r²SCAN+rVV10 gives Sc3Bi2Te (P-62m) a crystal density of 7.06 g/cm^3, a decomposition energy ΔE_d (compound minus competing phases) of -6 meV/atom, a cohesive energy of 4.42 eV atom⁻¹ and a N(E_F) of 0.43 per eV per atom.

r²SCAN+rVV10 gives Sr2LuBiO6 (P21/c) a crystal density of 7.57 g/cm^3, a decomposition energy ΔE_d (compound minus competing phases) of -60 meV/atom and a cohesive energy of 5.56 eV atom⁻¹.

r²SCAN predicts that Sr2ZnSi3 (Fmmm) has a crystal density of 3.89 g/cm^3, a decomposition energy ΔE_d (compound minus competing phases) of -12 meV/atom, a cohesive energy of 3.68 eV atom⁻¹ and a N(E_F) of 0.39 per eV per atom.

r²SCAN gives KNaZnAs2O7 (P21/c) a crystal density of 3.51 g/cm^3, a decomposition energy ΔE_d (compound minus competing phases) of -1 meV/atom and a cohesive energy of 4.12 eV atom⁻¹.

When Cu0.5LaTe2 (alloy, orthorhombic, Pbcm) is measured, the density is 6.84 g/cm³ (X-ray density). r²SCAN predicts that La2CuTe4 (P2_1) has a crystal density of 6.56 g/cm^3, a decomposition energy ΔE_d (compound minus competing phases) of 25 meV/atom, a cohesive energy of 4.34 eV atom⁻¹ and a N(E_F) of 0.07 per eV per atom.

Experiment gives Y (P63/mmc) a cohesive energy of 421.3 kJ/mol (atomisation enthalpy at 298 K). Experiment gives Y (hcp, P63/mmc) a density of 4.48 g/cm³ (293 K). r²SCAN+rVV10 predicts that face-centered cubic Y (no spin) has a crystal density of 4.51 g/cm^3, a cohesive energy of 4.26 eV atom⁻¹ and a N(E_F) of 1.599 per eV per atom.

r²SCAN predicts that TiNi2B4 (Immm) has a crystal density of 6.04 g/cm^3, a decomposition energy ΔE_d (compound minus competing phases) of 39 meV/atom, a cohesive energy of 6.12 eV atom⁻¹ and a N(E_F) of 0.38 per eV per atom.

r²SCAN predicts that HfZr2C2 (C2/m) has a crystal density of 8.27 g/cm^3, a decomposition energy ΔE_d (compound minus competing phases) of 3 meV/atom, a cohesive energy of 7.49 eV atom⁻¹ and a N(E_F) of 0.37 per eV per atom.

r²SCAN+D4 gives Sc2TeI2 (R-3m) a crystal density of 5.09 g/cm^3, a decomposition energy ΔE_d (compound minus competing phases) of 13 meV/atom and a N(E_F) of 0.52 per eV per atom.

r²SCAN predicts that Ba24CoSn7O40 (I-4) has a crystal density of 5.88 g/cm^3, a decomposition energy ΔE_d (compound minus competing phases) of 82 meV/atom and a cohesive energy of 5.17 eV atom⁻¹.

r²SCAN+rVV10 gives ZnIn2SnSb4 (I-42m) a crystal density of 5.69 g/cm^3, a decomposition energy ΔE_d (compound minus competing phases) of 5 meV/atom and a cohesive energy of 2.84 eV atom⁻¹.

r²SCAN+D4 predicts that PrTh (R-3m) has a crystal density of 9.16 g/cm^3, a decomposition energy ΔE_d (compound minus competing phases) of 21 meV/atom and a N(E_F) of 1.06 per eV per atom.